2H-MoTe2 (P63/mmc) with As on 1% of the Te sites (2.6×10²⁰ cm⁻³) (bulk layered crystal, periodic array of neutral dopants, at the undoped r2SCAN+rVV10 lattice, no spin-orbit coupling) was studied in LAK on r2SCAN+rVV10 geometries (remark: not checked against measurements), where its CBM weight on As equals 0.1 % and its minority-spin CBM minus majority-spin CBM equals 0.007 eV.